titanium dioxide(B), (100) biaxial strain, ε = +1.5%; rigid-ion Morse (force field) (remark: doubtful: it relaxed to a cell whose proportions differ from the given one's by over 8%); E_strained − E_unstrained 3.069 meV per atom; half-trace of the in-plane stress tensor (compression negative) 2.305 GPa
lonsdaleite (carbon) [P63/mmc], (10-10) biaxial strain, ε = -3%; RPBE; E_strained − E_unstrained 45.94 meV per atom; half-trace of the in-plane stress tensor (compression negative) -41.80 GPa
cubic perovskite cesium magnesium fluoride, (001) biaxial strain, ε = +1.6%; DFT (PBEsol); E_strained − E_unstrained 2.006 meV per atom; half-trace of the in-plane stress tensor (compression negative) 1.674 GPa
ZnCdSSe [Pmm2], under biaxial strain of +2.25% in the (100) plane, other dimensions fixed; MACE-MPA-0 (machine-learned potential); E_strained − E_unstrained 9.365 meV per atom; half-trace of the in-plane stress tensor (compression negative) 2.556 GPa
SnCdTe2 [R3m], +1.5% shear strain between [1-100] and [11-20]; optB88-vdW; E_strained − E_unstrained 0.285 meV per atom; σ_shear 0.167 GPa
MoSeTe, sheet, +2% biaxial strain in its plane; DFT (PBEsol); E_strained − E_unstrained 9.595 meV per atom; average in-plane stress (tensile positive) 2.330 N/m
AsTe [Fm-3m], +1% biaxial strain in the (001) plane; SevenNet-l3i5 (machine-learned potential); E_strained − E_unstrained 2.661 meV per atom; half-trace of the in-plane stress tensor (compression negative) 1.612 GPa
Ga2O3 (gallium oxide) [R-3], uniaxial [0001] strain of +2.4%, laterally clamped; GFN1-xTB (tight binding); E_strained − E_unstrained 3.201 meV per atom; axial stress under uniaxial loading (tensile positive) 3.893 GPa